First-principles data

DFT-HSE06 gives B$_3$Be$_2$KO$_7$(001) (C2/c) (O termination above Be, from the bulk band edges) an E$_{vac}$ − E$_{VBM}$ of 7.96 eV.
r²SCAN+rVV10 gives the (10$\bar{1}$1) face of erniggliite (As$_2$S$_6$SnTl$_2$) (S termination above Tl, from the bulk band edges) an E$_{vac}$ − E$_{VBM}$ of 5.88 eV.
DFT-HSE06 predicts that Hg$_3$MgSe$_4$(210) (P$\bar{4}$3m) (Hg (out of MgHg) termination above half a plane of Se, half a plane of Hg and 2 Se, from the bulk band edges) has an E$_{vac}$ − E$_{VBM}$ of 5.89 eV.
r²SCAN+U predicts that the (010) surface of Ca2ScWO6 (P21/c) (ending in O over O and Ca, from the bulk band edges) has an E$_{vac}$ − E$_{VBM}$ of 4.26 eV.
DFT-r2SCAN gives orthorhombic O$_{12}$Sc$_2$W$_3$(010) (4 O termination above W and 2 W, from the bulk band edges) an E$_{vac}$ − E$_{VBM}$ of 10.11 eV.
DFT-r2SCAN predicts that the (110) surface of BaCuO2 (Cmcm) (ending in Ba over O, from the bulk band edges) has an E$_{vac}$ − E$_{VBM}$ of 2.67 eV.
DFT-r2SCAN gives PtSnTh(111) (F$\bar{4}$3m) (Sn termination above Pt, from the bulk band edges) an E$_{vac}$ − E$_{VBM}$ of 4.75 eV.
DFT-r2SCAN predicts that half-Heusler PtSnZr(111) (Sn termination above Pt, from the bulk band edges) has an E$_{vac}$ − E$_{VBM}$ of 4.66 eV.
DFT-r2SCAN predicts that Cu$_7$O$_{12}$Y(100) (Im$\bar{3}$) (half a plane of Cu termination above 2 O, from the bulk band edges) has an E$_{vac}$ − E$_{VBM}$ of 6.72 eV.
DFT-r2SCAN predicts that Ca$_2$FN(210) (Fd$\bar{3}$m) (Ca termination above Ca$_2$N$_2$F$_2$, from the bulk band edges) has an E$_{vac}$ − E$_{VBM}$ of 2.91 eV.
DFT-HSE06 gives Bi$_2$Cu$_2$O$_2$SeTe(101) (P4mm) (Te termination above O, from the bulk band edges) an E$_{vac}$ − E$_{VBM}$ of 5.15 eV.
DFT-r2SCAN gives delafossite CuLaO$_2$(01$\bar{1}$2) (R$\bar{3}$m) (O termination above LaCu, from the bulk band edges) an E$_{vac}$ − E$_{VBM}$ of 4.46 eV.
DFT-HSE06 gives the (101) surface of Be2SnGeP4 (I-4) (ending in Be over P, from the bulk band edges) an E$_{vac}$ − E$_{VBM}$ of 5.54 eV.
DFT-HSE06 predicts that the (110) surface of Dy2O3 (Ia-3) (ending in DyO2 over O, from the bulk band edges) (remark: 4f levels left out) has an E$_{vac}$ − E$_{VBM}$ of 5.99 eV.
r²SCAN+U predicts that alpha-CoO$_6$V$_2$(20$\bar{1}$) (O termination above V, from the bulk band edges) has an E$_{vac}$ − E$_{VBM}$ of 8.71 eV.
DFT-r2SCAN predicts that 8H-SZn(21$\bar{3}$0) (half a plane of Zn$_2$S$_2$ termination above Zn$_3$S$_3$, from the bulk band edges) has an E$_{vac}$ − E$_{VBM}$ of 6.43 eV. In experiments on SZn (phase not stated), the ionisation energy is 7.5 eV.
DFT-r2SCAN gives BiCrFO$_4$(110) (C2/m) (half a plane of O termination above half a plane of O and Cr, from the bulk band edges) an E$_{vac}$ − E$_{VBM}$ of 8.54 eV.
DFT-r2SCAN gives γ-Ge$_3$N$_4$(110) (Fd$\bar{3}$m) (half a plane of N termination above half a plane of Ge, half a plane of N and Ge$_2$N$_2$, from the bulk band edges) an E$_{vac}$ − E$_{VBM}$ of 7.39 eV.
DFT-r2SCAN predicts that half-Heusler BiNiTm(110) (BiNiTm termination above BiNiTm, from the bulk band edges) (remark: 4f levels left out) has an E$_{vac}$ − E$_{VBM}$ of 3.65 eV.
DFT-r2SCAN predicts that Bi$_2$O$_5$Ti(101) (Pnma) (O termination above Ti and 2 O, from the bulk band edges) has an E$_{vac}$ − E$_{VBM}$ of 5.69 eV.
DFT-HSE06 gives Cu$_3$SeTaTe$_3$(0001) (R3m) (3 Cu termination above Se, from the bulk band edges) an E$_{vac}$ − E$_{VBM}$ of 6.03 eV.
DFT-r2SCAN gives F$_6$Na$_2$Ti(11$\bar{2}$0) (P321) (2 Na termination above 2 F, from the bulk band edges) an E$_{vac}$ − E$_{VBM}$ of 8.88 eV.
r²SCAN+U predicts that CoO$_6$Sr$_3$Y(01$\bar{1}$2) (R$\bar{3}$c) (half a plane of Co termination above O, from the bulk band edges) has an E$_{vac}$ − E$_{VBM}$ of 4.62 eV.
DFT-r2SCAN gives GaLaO$_6$Te(10$\bar{1}$1) (P$\bar{3}$1c) (half a plane of La termination above O, from the bulk band edges) an E$_{vac}$ − E$_{VBM}$ of 6.70 eV.
DFT-r2SCAN predicts that Ba$_3$CaO$_6$Pd(10$\bar{1}$1) (R$\bar{3}$c) (Ba termination above O, from the bulk band edges) has an E$_{vac}$ − E$_{VBM}$ of 4.06 eV.
DFT-HSE06 gives the (100) surface of BaY2O4 (Fd-3m) (ending in half a plane of Ba over 2 O, from the bulk band edges) an E$_{vac}$ − E$_{VBM}$ of 5.14 eV.
DFT-HSE06 predicts that F$_2$Fe$_2$OSe$_2$Sr$_2$(103) (I4/mmm) (Se termination above F, from the bulk band edges) has an E$_{vac}$ − E$_{VBM}$ of 5.31 eV.
DFT-HSE06 predicts that GdO$_9$Ta$_3$(10$\bar{1}$) (P2$_1$/m) (Gd termination above 2 O, from the bulk band edges) has an E$_{vac}$ − E$_{VBM}$ of 7.03 eV.
r²SCAN+rVV10 gives Sr2ScAlSe5(100) (Cmc21) (top layer Sr2ScAlSe5, then Sr2ScAlSe5, from the bulk band edges) an E$_{vac}$ − E$_{VBM}$ of 5.21 eV.
DFT-HSE06 gives the (211) surface of LuCu2O4 (I41/a) (ending in LuO2 over Cu3O2, from the bulk band edges) an E$_{vac}$ − E$_{VBM}$ of 6.59 eV.
r²SCAN+U gives B$_2$Mn$_4$O$_{25}$S$_6$(10$\bar{1}$1) (P$\bar{3}$) (O (out of MnO$_3$) termination above half a plane of O, S, MnO$_2$ (out of MnO$_3$) and O, from the bulk band edges) an E$_{vac}$ − E$_{VBM}$ of 8.05 eV.
DFT-HSE06 predicts that C$_{12}$H$_{12}$BIN$_8$Pb(1$\bar{1}$1) (P$\bar{1}$) (H (out of BC$_3$NH$_3$) termination above C (out of C$_2$N$_2$H), H (out of NH), CH, H (out of PbCH$_2$), half a plane of N, PbCH (out of PbCH$_2$), C, C, N (out of NH), CN$_2$H (out of C$_2$N$_2$H), NH, C$_2$H, BC$_3$NH$_2$ (out of BC$_3$NH$_3$) and CN$_2$H$_2$I, from the bulk band edges) has an E$_{vac}$ − E$_{VBM}$ of 5.31 eV.